Simulation summary

low-density a-InGaZnO4 model with ρ = 5.24 g·cm⁻³, O atom (bonded to 2 In, 1 Ga and 1 Zn; to 1 In, 1 Ga and 1 Zn without the defect; 2.88 Å from the defect) at interstitial H (charge -1; as H on metal; nearest metals In at 1.7 Å, Ga at 2.7 Å, Zn at 3.0 Å, Zn at 3.3 Å and Ga at 3.5 Å)
functional: DFT-r2SCAN
remark: such values missed their lab check; a learned potential made the glass; usually not the lowest form at this charge
¹⁷O quadrupole coupling constant (C_Q): 3.33 MHz
electric field gradient asymmetry parameter: 0.32